Simulation summary

Ti2IrPdCu2Al2 [P-4m2] by r2SCAN meta-GGA (remark: metallic, and in good metals electrons carry most of the heat) => bulk over shear modulus 3.39, longitudinal sound speed 5.38 km/s, transverse sound speed 2.48 km/s, mean sound speed 2.79 km/s, Debye temperature 344 K, minimum lattice thermal conductivity 0.99 W/(m K)
hexagonal AlO3Rh [P63/mmc] by r2SCAN meta-GGA => shear modulus 116 GPa, Young's modulus 301 GPa, Poisson ratio 0.29, density 5.98 g/cm³, hydrostatic bulk modulus 242 GPa, universal anisotropy index 0.22
Bi2Cu2O2TeSe [P4mm] by r2SCAN meta-GGA => electron density of states mass 0.41 m_e, effective density of conduction states at 300 K 6.7e+18 per cm³, distance to the next conduction band 0.58 eV, hole mass 0.56 m_e, hole density of states mass 4.1 m_e, effective density of valence states at 300 K 2.1e+20 per cm³
tetragonal K2MgO7V2 [P42/mnm] by r2SCAN meta-GGA => mean Bader basin volume (K) 19.9 Å³, mean Bader basin volume (Mg) 5.3 Å³, mean Bader basin volume (V) 7.7 Å³, mean Bader basin volume (O) 19.2 Å³
trigonal O6RuSrTa [P312], Ru-99 Mossbauer data by r2SCAN meta-GGA => isomer shift against Ru metal (Ru) 0.02 mm/s, quadrupole coupling (Ru) -0.01 mm/s, field gradient Vzz (Ru) -0.164 ×10²¹ V/m², field gradient's asymmetry (Ru) 0.62
orthorhombic La3CmO7 [Cmcm] by r2SCAN meta-GGA => electrons per atom (filled shells, Cm 5f) 6.8, band centre from the valence band top (filled shells, Cm 5f) -2.54 eV, electrons per atom (filled shells, O 2p) 4.7, band centre from the valence band top (filled shells, O 2p) -2.52 eV
cubic Ba2InMg [Fm-3m] by r2SCAN meta-GGA => volume 39.7 Å³/atom
tetragonal CaCe2F4S2 [I4/mmm] by r2SCAN meta-GGA => electron density of states mass 0.46 m_e, effective density of conduction states at 300 K 8e+18 per cm³, distance to the next conduction band of its spin 0.40 eV, distance to the conduction bottom of the other spin 0.20 eV, hole mass 3.1 m_e, hole density of states mass 3.1 m_e
La2Cu3Ge5 [Ibam] by r2SCAN meta-GGA => absorption of a small sphere in water (400 to 700 nm) 14 μm²/μm³, absorption of a small sphere in water (700 to 1350 nm) 4.3 μm²/μm³
Ba2InMoO6 [R-3m] by r2SCAN+U shifted to the HSE06 gap => refractive index at long wavelengths 2.19, electronic permittivity 4.79, refractive index at 589 nm 2.13, birefringence at long wavelengths 0.064, birefringence at 589 nm 0.224, onset of direct absorption at 1 per μm 1.60 eV
ZnAs2 [P43212] by r2SCAN meta-GGA => hole mass (in the ab plane) 0.69 m_e, hole mass (along c) 0.34 m_e; vs observed: ZnAs2 (monoclinic, P21/c): hole mass 2.45 m_e
tetragonal FeO6TaTi [P42nm] by r2SCAN+U => elastic constant (C11) 288 GPa, elastic constant (C12) 193 GPa, elastic constant (C13) 160 GPa, elastic constant (C33) 467 GPa, elastic constant (C44) 113 GPa, elastic constant (C66) 203 GPa